Simulation summary

α-cristobalite SiO2(101) slab bearing 4.9 single silanols (≡Si-OH) per square nanometer of surface, band of the bend of CH bonded to two C and Ru (the lower in wavenumber of 2 such; one mode per cell) at the reacting site after the step O-H* + Ru(EtCp)(dmpd) → O-Ru(dmpd)* + EtCpH (dmpd = 2,4-dimethylpentadienyl), slab model with a cell area of 1.6 nm² / r²SCAN+rVV10 (remark: not checked against measurements; the product may have lower forms) / infrared band strength per cell for out-of-plane polarisation 0.3 km/mol